With PET-MAD-S 1.6 (machine-learned potential), we obtain for AlYGa4Sc2N8 (I-4m2) a bulk modulus of 160 GPa.